First-principles data

When Cu2MgSnSe4 in No. 121 is calculated with DFT-r2SCAN, the shear modulus is 22 GPa and the Young's modulus is 59 GPa. When La3Ni5Zn4 in No. 8 is calculated with DFT-r2SCAN, the shear modulus is 31 GPa and the Young's modulus is 85 GPa. When TiCrBeB2 in No. 136 (spin-restricted) is calculated with DFT-r2SCAN, the shear modulus is 162 GPa and the Young's modulus is 394 GPa. We ran DFT-r2SCAN on LiCH3 in I-43m and found that its shear modulus is 11.4 GPa and its Young's modulus is 28 GPa.